DFT results

| crystal | symmetry | system | theory | remark | result |
|---|---|---|---|---|---|
| gas-phase dissociative electron attachment e⁻ + triazole → C2H2N3⁻ (SMILES C1=NC=N[N]1) + H | - | parent molecule: 1,2,4-triazole | PBE0-D3(BJ)//ωB97X-D3(BJ) | not checked against measurements | thermochemical threshold at 0 K 1.33 eV |
| monoclinic zirconium oxide | P2₁/c | As_O center, in its lowest form at each charge | HSE06 | not checked against measurements | (+/−) charge transition level above the VBM 3.60 eV; pressure coefficient of ε(+1/-1) − E_V -21 meV/GPa; ∂(E_CBM − ε(+1/-1))/∂P 17 meV/GPa |
| the gas-phase dissociative ionization e⁻ + MgCp(NCO) → MgCp⁺ + NCO + 2 e⁻ | - | - | PBE0-D3(BJ)//ωB97X-D3(BJ) | not checked against measurements | thermochemical threshold at 0 K 11.35 eV |
| interstitial N in a stack of amorphous Al2O3 between Ru(0001) electrodes | - | 1.1 Å from the electrode's outer plane at interface 1, 10.5×10¹³ per cm² | LAK | one site in one model; not checked against measurements | formation energy with the electron reservoir at the electrode Fermi level and N₂ molecules as the atomic reservoir -0.79 eV |
| the aqueous oxidation of the Si-Si bond of Si(OSiH3)2(SiH3)-SiH3 (a cluster model of silicon under its native oxide) by peracetic acid | - | 3 further explicit waters, etchant at 1 mol/L, multistep oxidation | ωB97M-V/C-PCM//B3LYP-D4 | this method missed its lab check | ΔG‡(25 °C, largest rise from reactants or any earlier minimum) 98.9 kJ mol⁻¹; log10 of the Eyring rate constant per bond (s⁻¹) at 25 °C and 1 M etchant -4.5 |
| the aqueous conversion of [Fe(C3H4N2)(OH)(H2O)4]²⁺ (octahedral, sextet, ligand bound by 1 ring N, protonated at ring N) to [Fe(C3H4N2)(OH)(H2O)3]²⁺ (trigonal bipyramidal, sextet, ligand bound by 1 ring N, protonated at ring N) | - | balanced by liquid water; ligand, in any protonation state: imidazole | PBE0-D3(BJ)/SMD//B3LYP-D4 with no outer waters | not checked against measurements | change in standard Gibbs free energy at 25 °C 19.9 kJ mol⁻¹ |
| gas-phase electron-impact dissociative ionization LaOBr + e⁻ → Br⁺ + LaO + 2e⁻ | - | - | ωB97M-V//ωB97X-D3(BJ) | not checked against measurements | thermochemical threshold at 0 K 16.03 eV |
| AlN (0001) face with adsorbed fluorine (F/top-layer Al atomic ratio = 0.75) | - | surface F atom (bonded to Al, and to Al of the adsorbate; level with the adsorbate-free surface's top heavy atom; one of 2 alike) beside reacted AlCl3 (split into AlCl2 (on Al and F) and Cl (on Al)), coverage 1.00 per nm² | r2SCAN on r2SCAN+rVV10 geometries | the slab has an unscreened polarization field; other products may be lower | Bader charge on F in the ground state -0.89 e; Q_Bader of F (final state, incl. core-hole charge) -0.08 e; difference between the highest and lowest initial-state F 1s shifts of like atoms 0.06 eV |
| clean RuAl(110) slab | - | Cl atom (bonded to W, and to Ru of the surface; one of 4 alike) of intact adsorbed WCl5, coverage 1.00 per nm² | r2SCAN ΔSCF on r2SCAN+rVV10 geometries | not checked against measurements; at best metastable, as a reacted form is lower; may include a change of magnetic state | Cl 2p3/2 binding energy shift relative to Cl bonded to H in gas-phase HCl (work function of the adsorbate-free surface added) -4.10 eV; final-state contribution to the Cl 2p3/2 core-level shift relative to Cl bonded to H in gas-phase HCl, with the work function of the adsorbate-free surface added -4.25 eV |
| Mo + Re system (two neutral atoms in free space) | - | lowest electronic state found, relative to the separate atoms | scalar-relativistic Hartree-Fock | not checked against measurements | two-body interaction energy at 0.35 Å separation 10541.8 eV; two-body interaction energy at 0.4 Å separation 7226.6 eV; two-body interaction energy at 0.45 Å separation 5048.1 eV; two-body interaction energy at 0.5 Å separation 3554.1 eV; two-body interaction energy at 0.6 Å separation 1891.8 eV; two-body interaction energy at 0.7 Å separation 1084.4 eV |
| conversion of HCl and SiF(NHSiH₃)₃ to SiFCl(NHSiH₃)₂ and SiH₃(NH₂) in an aqueous medium | - | undissociated molecules at 1 mol/L in pure water, no explicit solvent | PBE0-D3(BJ)/SMD//B3LYP-D4 | checked against only a few measurements | free energy of reaction ΔG_r (T = 25 °C) -23.7 kJ mol⁻¹ |
| In₄IrBa | Pmma | r2SCAN structure, axes b < c < a | r2SCAN with spin–orbit coupling + Boltzmann transport with a constant mean free path | the same calculation in r2SCAN missed its lab check | single-band carrier concentration at 295 K from the absolute value of the mean R_H 0.544 ×10²² cm⁻³; Hall mobility at 295 K divided by the mean free path in nm 3.79 cm² V⁻¹ s⁻¹ |
| P at the Σ7 (321)[-111] symmetric tilt grain boundary in bcc Mo | - | 1.08 solute atoms per nm² | r²SCAN | this method missed its lab check | energy change on moving the solute from its most stable bulk Mo site to the most stable segregation site (negative if bound) -1.67 eV |
| the aqueous equilibrium [Au(H2O)2]⁺ + C3H4N2 ⇌ [Au(C3H4N2)(H2O)]⁺ + H2O | - | ligand, in any protonation state: imidazole | ωB97M-V/SMD//B3LYP-D4 with no outer waters | this method missed its lab check; the method's mean absolute error on like measurements is 8.1 log units | log10 K_assoc at T = 25 °C 13.2; Δ_rG⦵(25 °C) -75.1 kJ mol⁻¹ |
| initially bare bixbyite Y2O3(111), after replacing 4.6 O per nm² by 2 Cl each | - | reaction O(surface) + 2 HCl(g) → 2 Cl(surface) + H2O(g), 1.94 nm² cell | HSE06//r2SCAN+rVV10 | not checked against measurements; a rebuilt layer, which a real surface needn't reach | mean ΔE_rxn from zero up to this coverage -2.37 eV; mean ΔE_rxn from 3.1 nm⁻² up to this coverage -1.31 eV |
| shorted ferroelectric capacitor with P4mm BaTiO₃(001) meeting the terminal Rh plane of RhAl(001) at both interfaces | - | 16 cation planes thick, ending in TiO2 below and BaO above, CsCl-type RhAl strained to fit the film, abrupt single-domain model, polarized toward the top interface | spin-polarized r2SCAN+rVV10 on geometries relaxed without spin | the same calculation in HSE06 missed its lab check; the electrode is strained by up to 5.7% | electron barrier height for polarization directed away from the interface 0.32 eV; Φ_n (P pointing toward the interface) 0.46 eV; E_F − E_V at the interface that the polarisation points away from 1.91 eV; hole SBH at the interface on the head side of the polarization vector 1.77 eV |